Simulation summary

Calculations on GaInSe2 (space group Pmm2) with LDA (remark: doubtful: it includes the strain energy of another functional's geometry) yield a formation energy from the elements of -0.50 eV atom⁻¹.
With LDA, we obtain for Fe2Al (space group P-3m1) an atomic volume of 11.3 Å³ per atom.
With r2SCAN, we obtain for the (110) AlRuNbMg surface (space group F-43m) (17.7 Å film) a γ_surf of 2.03 J/m^2.
Calculations on In substituting for Al (site 2 of 2) in Ga3AlSe4 (space group P3m1) (25% In) with r2SCAN+D3(BJ) yield a calculated maximum gap around the Fermi energy of 1.107 eV and a calculated energy of the lowest unoccupied state relative to the highest occupied state of 1.107 eV.
With PBEsol, we obtain for the (110) Heusler SnPd2Sc surface (space group Fm-3m) (11.5 Å film) a γ_surf of 1.28 J/m^2.
With r2SCAN, we obtain for Hf at the Zr position (HfZr) in AlZrSr2O6 (space group Fm-3m) (1 in 4) a density of states N(E) averaged over approximately E_F ± 0.4 eV of 0.481 states/eV per atom.
Calculations on the (100) surface of CdZn3S4 (space group Pmn21) (9.6 Å film) with HSE06 yield an E_vac − E_CBM of 3.37 eV.
Calculations on AlHf4C2Se (space group P-6m2) with HSE06 yield a density of states N(E) averaged over approximately E_F ± 0.4 eV of 0.188 states/eV per atom.